At the PW6B95-D3(BJ)//ωB97X-D3(BJ) level, gas-phase ligand exchange between IrF6 and AlH3 to form IrHF5 and AlH2F (remark: not checked against measurements; strong spin-orbit coupling is left out) shows a ΔH of reaction at 298 K of -199.2 kJ/mol. According to RPBE//PBE0-D3(BJ), the gas-phase reaction cyclo[C(CHCH2)CHCHCHCHCH] → cyclo[C(CCH2)CHCHCHCHCH] + H has a molar reaction enthalpy at 298 K of 388.4 kJ/mol. According to PBE0-D3(BJ), the gas-phase reaction MoOCl2 → MoCl2 + O (remark: not checked against measurements) has a molar reaction enthalpy at 298 K of 626.5 kJ/mol and a reaction entropy ΔS at T = 298 K and p = 1 bar of 138 J/(mol K). According to r2SCAN+rVV10//PBE0-D3(BJ), the gas-phase reaction CH3CH(CH3)NHCCH → CH3CHCH3 + CHCNH (remark: not checked against measurements) has a molar reaction enthalpy at 298 K of 237.4 kJ/mol. According to RPBE//PBE0-D3(BJ), the gas-phase reaction CH3C(O)CHCO → OCCHCO + CH3 (remark: not checked against measurements) has a molar reaction enthalpy at 298 K of 297.9 kJ/mol. According to CCSD(T)//ωB97X-D3(BJ), the gas-phase addition reaction of WO2Cl2 with H2 giving W(OH)2Cl2 (remark: not checked against measurements; strong spin-orbit coupling is left out) has a ΔH of reaction at 298 K of 141.9 kJ/mol. At the r2SCAN-D4//PBE0-D3(BJ) level, the gas-phase reaction Y(OMe)3 → YH(OMe)2 + HCHO (remark: not checked against measurements) shows an enthalpy change of the reaction at 298 K of 274.6 kJ/mol. According to PW6B95-D3(BJ)//ωB97X-D3(BJ), the gas-phase insertion reaction of SiCl2 with InCl3 giving In(SiCl3)Cl2 has a ΔH of reaction at 298 K of -163.3 kJ/mol. At the ωB97M-V//PBE0-D3(BJ) level, the gas-phase reaction Zr(NEt2)4 + H2O → Zr(NEt2)3(OH) + HNEt2 (remark: not checked against measurements) shows an enthalpy change of the reaction at 298 K of -67.3 kJ/mol, a Gibbs free energy of reaction at 298 K and 1 bar of -81 kJ/mol, a Gibbs free energy of reaction at 500 K and 1 bar of -92 kJ/mol and a Gibbs free energy of reaction at 700 K and 1 bar of -103 kJ/mol. At the PBE0-D3(BJ)//ωB97X-D3(BJ) level, the gas-phase silylation reaction ZrCl4 + SiH2Cl2 → Zr(SiHCl2)Cl3 + HCl (remark: not checked against measurements) shows a ΔH of reaction at 298 K of 180.3 kJ/mol. At the ωB97M-V//PBE0-D3(BJ) level, the gas-phase reaction CrO2(NMe2)2 → CrO2H(NMe2) + MeN=CH2 (remark: not checked against measurements) shows an enthalpy change of the reaction at 298 K of 128.2 kJ/mol, a Gibbs free energy of reaction at 298 K and 1 bar of 76 kJ/mol, a Gibbs free energy of reaction at 500 K and 1 bar of 38 kJ/mol and a Gibbs free energy of reaction at 700 K and 1 bar of 1 kJ/mol. According to ωB97M-V//PBE0-D3(BJ), the gas-phase reaction CH3NCHC(CH2)OH → CH2NCHC(CH2)OH + H (remark: not checked against measurements) has a molar reaction enthalpy at 298 K of 351.5 kJ/mol.